With DFT-r2SCAN, we obtain for WC on top of InAlAs2(001) an interface energy of 2.79 J/m².

Calculations on the AlAs(110)/BaMg2As2(0001) heterojunction with r²SCAN+rVV10 with HSE06 band edges yield a valence offset (film less substrate) of 0.06 eV and a conduction offset (film less substrate) of 0.47 eV.

Calculations on the TiN(001)/Mo2C(111) interface with r²SCAN+rVV10 yield a work of separation of 2.86 J/m², a work of adhesion (at most twice the metal's surface energy) of 2.86 J/m², a contact angle of 53 degrees and a spacing of 1.72 Å.

With r²SCAN+rVV10 with HSE06 band edges, we obtain for SrS2(001) contacted by NbIr3(100) (remark: this method failed a lab check: a barrier's change between two metals on one substrate) an electron barrier of 0.88 eV and a hole barrier of 1.50 eV.

With a dielectric-dependent hybrid + SOC, we obtain for the PbHfO3/SrSn0.25Hf0.75O3 heterojunction, pseudomorphic on SrSn0.25Hf0.75O3(001) (remark: this method failed a lab check: barrier for electrons) an electron barrier from the first layer into the second of 1.738 eV.

With DFT-r2SCAN, we obtain for CaAl2 on top of ZnO(000-1) an interface energy of -5.15 J/m².

With r²SCAN+rVV10 with HSE06 band edges, we obtain for Fe(110) on WO3(001) (monoclinic tungsten trioxide structure) an electron barrier of 0.07 eV.

Calculations on the TaN(100)/BiOI monolayer junction with r²SCAN+rVV10 with HSE06 band edges (remark: this method failed a lab check: a barrier's change between two contacts, against spectra) yield a hole barrier of 2.852 eV.

Calculations on the Zn0.375Mg0.625S0.5Te0.5/Al0.25Ga0.75P0.25Sb0.75 heterojunction, pseudomorphic on InP(110) with HSE06 + SOC yield a hole barrier from the first layer into the second of -1.399 eV, a theoretical first layer's gap of 2.599 eV and a theoretical second layer's gap of 1.061 eV.

With r²SCAN+rVV10 with HSE06 band edges, we obtain for the SrH2(001)/BaTiSi3O9(0001) heterojunction a valence offset (film less substrate) of 2.16 eV and a conduction offset (film less substrate) of 1.30 eV.

With r²SCAN+rVV10, we obtain for monolayer MoTe2 on TiC(100) a unrelaxed work of separation of 0.595 J/m², a spacing of 3.052 Å, a work function of the contact of 4.645 eV and a change of vacuum level on adding the sheet of -0.369 eV.

Calculations on GaP(111)B on Tm2O2S(0001) with r²SCAN+rVV10 yield a work of separation of 1.03 J/m², a shortest distance across of 1.85 Å and an interface dipole of 0.43 eV.